NbZrSi2 [P21/m] by PET-OMat-S (machine-learned potential) → shear modulus (VRH average) 96.56 GPa, isotropic Young's modulus in the Voigt–Reuss–Hill (VRH) scheme 241.2 GPa
In4GaAlAs6 [P3m1] by DFT-PBEsol (remark: doubtful) → shear modulus (VRH average) 27.43 GPa, isotropic Young's modulus in the Voigt–Reuss–Hill (VRH) scheme 71.28 GPa, elastic tensor component C11 96.31 GPa, elastic tensor component C12 46.05 GPa, elastic tensor component C13 31.96 GPa, elastic tensor component C33 121.0 GPa
Cs2PbCdBr6 [P4/mmm] by PET-OMat-S (machine-learned potential) → shear modulus (VRH average) 8.58 GPa, isotropic Young's modulus in the Voigt–Reuss–Hill (VRH) scheme 22.52 GPa, elastic tensor component C11 41.59 GPa, elastic tensor component C12 8.24 GPa, elastic tensor component C13 9.70 GPa, elastic tensor component C33 41.88 GPa
Zn2SSe [P-4m2] by Stillinger-Weber (force field) → shear modulus (VRH average) 35.23 GPa, isotropic Young's modulus in the Voigt–Reuss–Hill (VRH) scheme 92.72 GPa, elastic tensor component C11 121.8 GPa, elastic tensor component C12 54.97 GPa, elastic tensor component C13 69.41 GPa, elastic tensor component C33 127.7 GPa